r2SCAN gives MnPtCuAl [F-43m] a bulk modulus B0 of 160 GPa.